DFT results

Formula; System; Method; Remark; Result
hydrogen-covered silicon (001)-2×1 surface containing nonrebonded SB steps; "reaction BCl3(g) + H* → BCl2* + HCl(g) (exchange with a surface group; the two bonds swap partners) at a surface Si atom at a step's edge, surface supercell of 4.73 nm²"; transition-state theory on HSE06-D3(BJ)//r2SCAN+rVV10; not checked against measurements; "log10 of the rate of crossing the barrier in s⁻¹ (from the gas at 1 Torr, per free site, 400 °C) -10.0; log10 of the rate of crossing the barrier in s⁻¹ (from the gas at 1 Torr, per free site, 600 °C) -7.2; log10 of the rate of crossing the barrier in s⁻¹ (from the gas at 1 Torr, per free site, 800 °C) -5.4; log10 of the rate of crossing the barrier in s⁻¹ (from the gas at 1 Torr, per free site, 1000 °C) -4.1; log10 of the rate constant of crossing the barrier in s⁻¹ (from the adsorbed state, 400 °C) -2.2; log10 of the rate constant of crossing the barrier in s⁻¹ (from the adsorbed state, 600 °C) 1.1"
α-quartz SiO2(0001) surface with 9.7 F atoms/nm²; etch step (*O)2SiF2 + HCl(g) → (*O)SiClF2 + *OH (HCl breaking the Si-O back bond), in-plane cell area of 1.44 nm²; transition-state theory on r2SCAN+rVV10; this method missed its lab check on barriers; "log10 of the rate of crossing the barrier in s⁻¹ (from the gas at 1 Torr, per free site, 25 °C) -18.8; log10 of the rate of crossing the barrier in s⁻¹ (from the gas at 1 Torr, per free site, 250 °C) -9.8; log10 of the rate of crossing the barrier in s⁻¹ (from the gas at 1 Torr, per free site, 600 °C) -4.9; log10 of the rate constant of crossing the barrier in s⁻¹ (from the adsorbed state, 25 °C) -13.2; log10 of the rate constant of crossing the barrier in s⁻¹ (from the adsorbed state, 250 °C) -2.9"